Compound & Symmetry & System & Functional & Strain energy [meV per atom] & Mean biaxial stress (tension positive) [GPa] \\
\hline
Ni3FeS4 & P-43m & +2% (001) biaxial strain & GGA-PBEsol & 4.374 & 2.338 \\